thermal ALD of W on W(110) from WCl5, then SiH4 (doses: 10 Pa for 2 s then 100 Pa for 10 s, with 5 s purges) was studied in a mean-field microkinetic model on RPBE//rev-vdW-DF2 (worse than guessing on published processes) (remark: this model missed its lab check; some by-products' volatility is assumed; near this end, etching may be this functional's error), where its upper edge of the ALD window within the scanned range of 50 to 400 °C equals 375 °C.